RbLiPdF6 [P312] by PET-MAD-S 1.6 (machine-learned potential) (remark: without LO-TO splitting) => highest-frequency Γ mode without LO–TO splitting 603 cm-1